Compound; Space group; Method; Remark; Result
intermetallic MgY₂; #123; PET-MAD-S 1.6 (machine-learned potential); -; energy of formation -0.06 eV per atom
lutetium gallium carbide (Lu₃GaC); #221; HSE06 hybrid DFT; -; energy of formation -0.64 eV per atom
manganese nitride (Mn₃N); #182; r2SCAN+rVV10; not the ground state; computed band gap 0.00 eV
In2Al4AsPSb4; Cm; PET-MAD-S 1.6 (machine-learned potential); -; energy of formation -0.27 eV per atom
intermetallic Ta₃Ir₆Cu₂Au; #71; DFT (PBEsol); -; volume 14.6 Å³ per atom
Pb2Nb2O7; Cmc21; DFT (PBEsol); -; "lowest optical phonon at the zone centre (negative if imaginary) 29.29 cm⁻¹; mean electronic relative permittivity 6.270; long-wavelength refractive index (mean over directions) 2.504"
strontium indium tin oxide (SrIn₂SnO₆); #146; r2SCAN meta-GGA; -; static permittivity 11.8
ordered V₅In₀.₅Ga₀.₅; #12; DFT (PBEsol); -; bulk modulus 179 GPa